Simulation summary

| crystal | symmetry | theory | result | measured |
|---|---|---|---|---|
| BaPd4Se6 | C2/m | HSE06 hybrid DFT | calculated direct band gap 0.69 eV | - |
| KInI2 | No. 166 | HSE06 hybrid DFT | calculated direct band gap 3.20 eV | - |
| LiGaO2 (lithium metagallate) | No. 123 | DFT (PBE) | calculated direct band gap 0.89 eV | LiGaO2 (orthorhombic, Pna21): band gap 5.6 eV |
| Fe3V5O12 | R3 | r2SCAN+U | calculated direct band gap 0.44 eV | - |
| Li2NiS2 | No. 164 | HSE06 hybrid DFT | calculated direct band gap 3.15 eV | - |
| SrGa2Se4 (strontium selenogallate) | No. 66 | HSE06 hybrid DFT | calculated direct band gap 2.88 eV | - |
| LiCuS | No. 129 | HSE06 hybrid DFT | calculated direct band gap 2.51 eV | - |
| Cu2ZnB2S5 | No. 1 | HSEsol | calculated direct band gap 3.04 eV; D_calc 4.20 g/cm³ | - |